{"formula": "1T-NbTe₂", "sg": "No. 164", "xc": "rVV10", "density of states N(E) averaged over approximately EF ± 0.2 eV [states/eV per atom]": 0.707, "average vF [10⁵ m/s]": 4.153}
{"formula": "Ca4Pt3", "sg": "R-3m", "case": "(0001) surface, 7.9 Å film", "xc": "MS-B86bl", "surface energy σ [J/m^2]": 0.49}
{"formula": "triclinic AlPdAg₅", "sg": "No. 1", "xc": "SevenNet-0 (machine-learned potential)", "mean atomic volume [Å3/atom]": 17.1}
{"formula": "orthorhombic Pd₂LaGeSb", "sg": "No. 67", "case": "Pb_Ge center, 1 in 6", "xc": "HSE06 hybrid DFT", "density of states N(E) averaged over approximately EF ± 0.4 eV [states/eV per atom]": 0.347}